Task: estimate the vdW-DF2 result for a neutral As interstitial in InGa3Al2As6 [P1] (24-atom cell) (remark: doubtful).
Answer: net spin magnetic moment per cell 0.001 Bohr magnetons and maximum spin magnetic moment on a single atom 0.000 Bohr magnetons